Simulation summary

crystal	space group	case	theory	remark	γ_surf [J m⁻²]
MnZnS₂	P3m1, #156	(11-20) surface plane, 7.7 Å thick film	DFT-r2SCAN	not the ground state	0.5